{"formula": "BeHg₄S₅", "sg": "P3m1", "xc": "PET-OMAD-S (machine-learned potential)", "lowest ω_opt(Γ) (< 0 if imaginary) [1/cm]": 13.24}
{"formula": "PbCd2SeTe2", "sg": "P3m1", "xc": "SevenNet-0 (machine-learned potential)", "lowest ω_opt(Γ) (< 0 if imaginary) [1/cm]": 18.54}